Computed values

| Formula | Space group | Case | Theory | Remark | Result |
|---|---|---|---|---|---|
| LaRh3B2 | P6/mmm | r²SCAN geometry | PBEsol + Boltzmann transport with a constant relaxation time | the same calculation in r2SCAN missed its lab check on Hall coefficients for a constant mean free path; so anisotropic that a polycrystal's value can lie far from the mean | ordinary weak-field Hall coefficient at 295 K (negative if electron-like) (field along a) 2.22 ×10⁻¹⁰ m³/C; ordinary weak-field Hall coefficient at 295 K (negative if electron-like) (field along c) 8.56 ×10⁻¹⁰ m³/C; ordinary weak-field Hall coefficient at 295 K (negative if electron-like) (averaged over directions) 4.33 ×10⁻¹⁰ m³/C |
| HfO2/SiO2 on Si(001) (model 2) | - | O atom (bonded to 3 Hf at 2.07 to 2.09 Å; 4.5 Å into the amorphous HfO2 from the SiO2/HfO2 interface nearest the channel's lower face) in a stack | HSE06 ΔSCF | atoms' shifts narrowly missed their lab check; one small model of the interface; includes this model's interface dipole | core-level O 1s binding-energy shift (relative to the mean line inside the amorphous SiO2 on the channel's upper face) -1.79 eV |
| Ta on Hf's site in free-standing monolayer 1T-HfS2 | - | - | hybrid DFT (HSE06) | such sites, shapes and spins missed their lab check | net spin moment (charge -1) 2 μB; distance from the Ta atom to its nearest neighbour, S (charge -1) 2.51 Å; Bader charge of the Ta atom (charge -1) 1.94 e; net spin moment (charge -2) 3 μB; distance from the Ta atom to its nearest neighbour, S (charge -2) 2.54 Å; Bader charge of the Ta atom (charge -2) 1.83 e |
| Co vacancy on Si-terminated fluorite CoSi2(111) | - | bulk-truncated surface, most stable termination | DFT (r2SCAN) | not checked against measurements; the saddle point is unconfirmed; this ideal face wouldn't be stable in equilibrium | magnitude of the saddle's imaginary frequency 4.3 THz |
| hydroxylated monoclinic ZrO2(-111) with 4.5 bridging OH/nm² | - | reaction O-Zr(NMe2)3* → O-Zr(NMe2)(NMeCH2)* + HNMe2 (hydrogen transfer between ligands; following O-H* + Zr(NMe2)4 → O-Zr(NMe2)3* + HNMe2; the grafted Zr is bonded to two O of the surface), in-plane supercell area 1.33 nm² | r²SCAN+rVV10 | - | Bader charge of the reacting Zr atom at the transition state 2.41 e; Bader charge of the reacting N atom at the transition state -1.21 e; Bader charge of the reacting C atom at the transition state -0.03 e; Bader charge of the reacting H atom at the transition state 0.28 e |
| Ir | Fm-3m | randomly placed interstitial C atoms, 5.8 per 100 lattice sites | DFT-PBEsol | - | density 22.0 g/cm³; volume change from the perfect crystal with as many sites (uncertain by 0.5 points or more) 3.3 % |
| hydroxylated monoclinic HfO2(001), with 7.6 bridging OH per nm² | - | band of the Si-O stretch of O bonded to two Hf and Si (mixed with the skeletal bend at Si bonded to three C and O; one mode per cell) at the reacting site after the step O-H* + SiMe3(NMe2) → O-SiMe3* + HNMe2, 1.1 nm² cell | DFT-PBEsol | such values missed their lab check in r2SCAN+rVV10; the product may have lower forms | harmonic wavenumber 857 cm-1 |
| fluorite-type PtGa2 | - | - | r²SCAN with spin–orbit coupling + Boltzmann transport | the same calculation in r2SCAN missed its lab check; the phonons aren't converged | phonon-limited resistivity at 295 K 11.6 μΩ cm; phonon-limited resistivity at 373 K 14.8 μΩ cm; phonon-limited resistivity at 673 K 26.9 μΩ cm |
| TiO2 in the rutile structure with Mg on 2 of the Ti sites and vacancies on 2 of the O sites in 8 formula units | - | most stable of the configurations tested, unstressed, P1 space group | r²SCAN+rVV10 | not checked against measurements; the rutile cell is probably only metastable | share of O in the valence band edge 0.97; share of Ti in the conduction band edge 0.93; share of O in the conduction band edge 0.07 |
| the gas-phase ion-pair formation e⁻ + SeCl(NH2) → Se(NH2)⁺ + Cl⁻ + e⁻ | - | - | r²SCAN-D4//ωB97X-D3(BJ) | not checked against measurements | thermochemical threshold energy at 0 K 7.64 eV |
| Si(001)-(2×1):H surface, apart from the reacting sites | - | reaction SiH2Cl2(g) → SiHCl2* + H* (dissociative adsorption; SiHCl2 goes to the Ge atom and H to the Si atom) at the two atoms of one dimer (bare Si and bare Ge), in-plane supercell area 2.36 nm² | r²SCAN+rVV10 | - | Si-Ge distance at the transition state (a bond that the reaction forms) 2.80 Å; H-Si distance at the transition state (a bond that the reaction forms) 1.62 Å; Si-H distance at the transition state (a bond that the reaction breaks) 1.66 Å; lower bound on the transition state's imaginary frequency 62 cm-1 |
| a shorted capacitor of wurtzite Al0.67Sc0.33N (0001) between Al(111) electrodes | - | 8 cation planes thick, ordered alloy with zigzag chains of the rarer cation, fcc Al strained to fit the film, abrupt single-domain model, with 1/3 H added for each outermost cation at its top interface, polarized toward the top interface, planes counted from the interface that the polarization points away from | r²SCAN+rVV10 | not checked against measurements; an electrode reconstructed | mean cation Bader charge in cation plane 1 2.22 e; mean cation Bader charge in cation plane 2 2.23 e; mean cation Bader charge in cation plane 3 2.22 e; mean cation Bader charge in cation plane 4 2.23 e; mean cation Bader charge in cation plane 5 2.23 e; mean cation Bader charge in cation plane 6 2.23 e |
| InGaZnO4 with an amorphous structure | - | O atom (bonded to 3 In and 1 Ga; 2.93 Å from the defect) at interstitial H (charge +1; as a hydroxyl; nearest metals In at 2.5 Å, Ga at 2.5 Å, Zn at 2.5 Å, In at 2.5 Å and In at 3.0 Å) | DFT (r2SCAN) | not checked against measurements; a learned potential made the glass; without the cell's charged background, about 0.2 eV higher per unit of positive charge; with the core hole its sign may differ | initial-state O 1s binding-energy shift (relative to its element's mean in the defect-free film) 0.39 eV; initial-state O 1s binding-energy shift (relative to the same atom without the defect) 0.19 eV |
| Pd(CO)3 → Pd(CO)2 + CO (gas phase) | - | - | B2GP-PLYP-D3(BJ)//ωB97X-D3(BJ) | not checked against measurements | bond dissociation energy at 0 K 0.79 eV |
| amorphous In-Ga-Zn-O (In:Ga:Zn = 5:1:6) | - | O atom (neighbours Ga at 1.81 Å (which has 3 O), Zn at 2.01 Å (5 O), Zn at 2.03 Å (4 O), Zn at 2.42 Å (5 O); 2.6 Å from the defect) at an O vacancy (charge +1; the missing O was bonded to 2 In and 1 Ga; nearest metals Ga at 1.6 Å, In at 2.0 Å, Zn at 3.2 Å, Zn at 3.3 Å and In at 3.3 Å) | LAK on r²SCAN geometries | not checked against measurements; a learned potential made the glass; this form is never the stable one in HSE06 | isotropic ¹⁷O hyperfine coupling -22.7 MHz; principal ¹⁷O hyperfine value (smallest in size) -11.0 MHz; principal ¹⁷O hyperfine value (middle in size) -11.5 MHz; principal ¹⁷O hyperfine value (largest in size) -45.7 MHz |
| CH2CH* → CH2* + CH* on Al/Sc-terminated Al3Sc(111) | - | - | optB88-vdW//rev-vdW-DF2 | the same calculation in rev-vdW-DF2 missed its lab check | activation barrier from the adsorbed reactant 0.93 eV |
| reaction NH3* → NH2* + H* on Ru(0001) precovered with 2.9 tmm per nm² | - | 1.02 nm² cell, tmm: trimethylenemethane | RPBE//rev-vdW-DF2 | not checked against measurements | reaction energy (each species adsorbed separately) -0.23 eV |
| Ga(CF3)2 → Ga(CF3) + CF3 (gas phase) | - | - | B2GP-PLYP-D3(BJ)//ωB97X-D3(BJ) | not checked against measurements | bond dissociation energy at 0 K 1.09 eV |
| amorphous SiO2 with 4.1 OH per nm² | - | band of the skeletal bend at Si bonded to C and three O (the lower in wavenumber of 2 such; 2 modes per cell) at the reacting site after the step O-H* + SiPh(OMe)3 → O-SiPh(OMe)2* + MeOH, 1.5 nm² cell | DFT-PBEsol | not checked against measurements; one small patch, and a learned potential made the glass; the product may have lower forms; less sure, as it couples to atoms that were held; rough, from few k-points | infrared intensity (per cell, summed over both in-plane directions) 120 km/mol |
| amorphous In-Ga-Zn-O (In:Ga:Zn = 4:1:1) | - | O atom (bonded to 1 In, 1 Ga and 2 Zn; 3.58 Å from the defect) at an O vacancy (charge 0; the missing O was bonded to 3 In and 1 Zn; nearest metals In at 1.9 Å, In at 2.0 Å, In at 2.4 Å, Zn at 2.7 Å and Ga at 3.6 Å) | DFT (r2SCAN) | not checked against measurements; a learned potential made the glass; it may ionize in a larger cell; with the core hole its sign may differ | initial-state O 1s binding-energy shift (relative to its element's mean in the defect-free film) -0.03 eV; initial-state O 1s binding-energy shift (relative to the same atom without the defect) 0.02 eV |
| bare W(110) | - | reaction [C5H4N]* + HfCp(NMe2)3 → NMe2* + [C5H4N]Hf(C5H5)(NMe2)2* (HfCp(NMe2)3 = (cyclopentadienyl)tris(dimethylamido)hafnium) at a full inhibitor layer of pyridine (bound by pyridine → C5H4N* + ½ H2; 4.7 per nm²), 1.48 nm² cell, gas at 10 Pa | transition-state theory on optB88-vdW//r²SCAN+rVV10 | not checked against measurements; from a constrained structure, not a true saddle; with estimated vibrations | log10 of the rate constant of the reaction from the adsorbed state in s⁻¹ (250 °C) -52.7 |
| amorphous In-Ga-Zn oxide (In:Ga:Zn = 1:1:2) | - | Zn atom (bonded to 4 O; 3.56 Å from the defect) at an O vacancy holding one H (charge -1; as H on metal; the missing O was bonded to 2 Ga and 1 Zn; nearest metals Ga at 1.6 Å, Zn at 2.0 Å, In at 3.0 Å, Zn at 3.2 Å and Zn at 3.4 Å) | HSE06 on r²SCAN geometries | such values missed their lab check; a learned potential made the glass; it may ionize in a larger cell; metals trap two of the electrons, and in HSE06 such forms are almost never as stable as charge +1; includes a lasting rearrangement of the glass | quadrupole coupling C_Q of ⁶⁷Zn -13.1 MHz |
| Mo(NH2)Cl on Mo/N-terminated β-Mo2N(001) | - | - | rev-vdW-DF2 | the program warned about an electronic state | shortest bond from adsorbate Mo to surface Mo 2.28 Å; shortest bond from adsorbate Cl to surface Mo 2.52 Å; shortest bond from adsorbate N to surface Mo 2.16 Å; Mo-Cl bond length within the adsorbate 2.40 Å; Mo-N bond length within the adsorbate 2.09 Å; longest N-H bond length within the adsorbate 1.03 Å |
| ZnO | - | oxygen-site fluorine, q = +1, defect density 1×10²⁰ cm⁻³, without phonon-carrier scattering | r²SCAN + T-matrix and Boltzmann transport | this method missed its lab check on dopants that give free carriers; the defect's scattering is probably a little low; the longest shear waves are probably too slow | mean phonon-defect scattering rate from the force-constant change alone (0.5 THz) 0.0070 ns⁻¹; mean phonon-defect scattering rate from the force-constant change alone (1 THz) 0.11 ns⁻¹ |